## Ni2Mo3Si (space group #227)
GGA-PBE results
maximum atom-resolved spin moment: 0.000 μB

## VInSr2O6 (space group #225), applied [110]–[001] shear of +2.25%
r²SCAN results
hole effective mass (harmonic mean over directions): 1.278 mₑ
strain energy per atom: 1.505 meV/atom
τ: 1.695 GPa